Computed values

hafnium molybdenum nitride Hf3MoN2 (No. 38), +1.2% uniaxial strain along [001]; DFT-PBEsol; V/N: 14.4 Å³ per atom
Al2NP (P3m1); DFT (LDA) (remark: without LO-TO splitting); highest optical phonon frequency at Γ: 658 cm⁻¹
Ge7SiSn4 (No. 156); GFN1-xTB (tight binding); V/N: 26.7 Å³ per atom
tantalum niobium phosphide TaNbP2 (No. 187); PET-OMAD-S (machine-learned potential); ΔE_f: -1.06 eV atom⁻¹